When an O atom (bonded to 3 In and 1 Zn; 3.69 Å from the defect) at an O vacancy (charge +2; the missing O was bonded to 3 In; nearest metals In at 2.0 Å, In at 2.3 Å, Zn at 3.3 Å, In at 3.3 Å and In at 3.6 Å) in amorphous In-Zn oxide (In:Zn = 2:1) is calculated with DFT (r2SCAN) (remark: not checked against measurements; a learned potential made the glass; the structure isn't a minimum in HSE06; includes a lasting rearrangement of the glass; without the cell's charged background, about 0.2 eV higher per unit of positive charge; with the core hole its sign may differ), the initial-state O 1s binding-energy shift (relative to its element's mean in the defect-free film) is -0.14 eV and the initial-state O 1s binding-energy shift (relative to the same atom without the defect) is -0.10 eV.
When an O atom (bonded to 1 Ga and 2 Zn; to 1 Ga and 3 Zn without the defect; 2.78 Å from the defect) at interstitial H (charge -1; as a hydroxyl; nearest metals Zn at 2.3 Å, Zn at 2.3 Å, Zn at 2.6 Å, Zn at 2.7 Å and In at 2.8 Å) in a-InGaZnO (In:Ga:Zn = 1:3:6) is calculated with DFT (r2SCAN) (remark: not checked against measurements; a learned potential made the glass; metals trap two of the electrons, and in HSE06 such forms are almost never as stable as charge +1; without the cell's charged background, about 0.2 eV higher per unit of positive charge; with the core hole its sign may differ), the initial-state O 1s binding-energy shift (relative to its element's mean in the defect-free film) is -0.06 eV and the initial-state O 1s binding-energy shift (relative to the same atom without the defect) is -0.06 eV.
We ran DFT (r2SCAN) on an O atom (bonded to 3 Ga and 1 Zn; 3.43 Å from the defect) at interstitial H (charge +1; as a hydroxyl; nearest metals Ga at 2.4 Å, Ga at 2.4 Å, Zn at 2.5 Å, Zn at 2.6 Å and Zn at 2.9 Å) in amorphous Ga-Zn oxide (Ga:Zn = 1:1) (remark: not checked against measurements; a learned potential made the glass; without the cell's charged background, about 0.2 eV higher per unit of positive charge; with the core hole its sign may differ) and found that its initial-state O 1s binding-energy shift (relative to its element's mean in the defect-free film) is -0.03 eV and its initial-state O 1s binding-energy shift (relative to the same atom without the defect) is 0.12 eV.
We ran DFT (r2SCAN) on an O atom (bonded to 1 In and 3 Zn; to 1 In and 2 Zn without the defect; 3.37 Å from the defect) at two interstitial H from a split H2 (charge 0; as one H on metal and a hydroxyl; the metals nearest to either H are Zn at 1.9 Å, In at 1.9 Å, Ga at 2.4 Å, In at 2.5 Å and Zn at 3.2 Å) in amorphous InGaZnO4 of low density (4.75 g/cm³) (remark: not checked against measurements; a learned potential made the glass; with the core hole its sign may differ) and found that its initial-state O 1s binding-energy shift (relative to its element's mean in the defect-free film) is -0.01 eV and its initial-state O 1s binding-energy shift (relative to the same atom without the defect) is 0.07 eV.